Calculated properties

| formula | space group | theory | result |
|---|---|---|---|
| AuRaO2 | C2/m | r²SCAN | m_h* at 18° from [101] 0.78 mₑ; m_h* along b 1.2 mₑ; m_h* at 15° from [10−1] 1.9 mₑ |
| NaAtBr2 | R-3m | r2SCAN+rVV10 | basal-plane hole effective mass 1.4 mₑ; hole effective mass along the c axis 4.5 mₑ |
| VLa4OSe6 | P6_3mc | r²SCAN | basal-plane hole effective mass 14 mₑ; hole effective mass along the c axis 1.2 mₑ |
| TiNaCsF6 | Pbcm | r²SCAN | hole effective mass along the c axis 4.7 mₑ |
| AcAsO3 | P2_1/m | r²SCAN | m_h* at 15° from [10−1] 0.75 mₑ; m_h* at 5° from [101] 1.3 mₑ; m_h* along b 7.4 mₑ |
| PuAgKTe3 | Cmcm | r2SCAN+rVV10 | hole effective mass along the c axis 1.1 mₑ; m*_h,a 1.5 mₑ; m_h* along b 48 mₑ |
| high-temperature monoclinic bismuth phosphate | - | r²SCAN | hole effective mass at 9 degrees from the crystallographic c direction 0.56 mₑ; m_h* along b 0.80 mₑ; hole effective mass at 9° from the normal to the bc plane 2.8 mₑ |
| WScSr2O6 | P-1 | r2SCAN+U | hole effective mass m_h* at 14° from the b* axis 3.4 mₑ; m_h* at 14° from [10−1] 4.2 mₑ |
| Co2Li6O7 | P-1 | r2SCAN+U | m_h* at 17° from [10−1] 2.1 mₑ; m_h* at 19° from [01−1] 5.6 mₑ; m_h* at 7° from [111] 7.1 mₑ |
| SrCeGe2O7 | C2 | r²SCAN | m_h* along b 5.9 mₑ; m*_h (∥ [10−1]) 6.2 mₑ; m_h* at 22° from [101] 7.6 mₑ |
| Fe3Br8 | C2/m | r2SCAN+U+rVV10 | m_h* along b 1.0 mₑ; m_h* at 14° from [101] 2.5 mₑ; m_h* at 25° from [10−1] 30 mₑ |
| NpCu2K2Se4 | C2/m | r2SCAN+rVV10 | m_h* along b 0.36 mₑ; m*_h,a 5.9 mₑ |
| CaGe5Br12 | C2/m | r2SCAN+rVV10 | m* of holes at 13° from the a-axis 1.8 mₑ; m_h* along b 2.2 mₑ; valence-band hole effective mass at an angle of 13° to the reciprocal axis c* 2.9 mₑ |
| C18H17BrO2S | P-1 | r2SCAN+rVV10 | m_h* at 12° from [101] 9.7 mₑ; m_h* at 18° from [11−1] 22 mₑ; m_h* at 7° from [1−10] 27 mₑ |
| 6H-A NiBa3Sb2O9 | - | r2SCAN+U | basal-plane hole effective mass 1.5 mₑ; hole effective mass along the c axis 16 mₑ |
| Ti6Sr2O13 | C2/m | r2SCAN+U | m_h* along b 3.8 mₑ |